First-principles data

[r²SCAN] ScHf2CN2 [Pmma, no. 51]: volume = 12 Å³/atom
[r²SCAN] Ni16TlAl10P2 [P4/mmm, no. 123]: volume = 13 Å³/atom
[HSEsol] RbPb26Se26F [R3m, no. 160]: volume = 28 Å³/atom
[r2SCAN+rVV10] Sr2MgCdAs2Te [R3m, no. 160]: volume = 28 Å³/atom
[r²SCAN] GaRhTeO6 [P42nm]: volume = 11 Å³/atom
[r²SCAN] LaY2S4 [Cmcm, no. 63]: volume = 24 Å³/atom
[r²SCAN] MgFeIr2 [P4/mmm, no. 123]: volume = 14 Å³/atom
[r²SCAN] BaPt5Si [P4/mmm, no. 123]: volume = 18 Å³/atom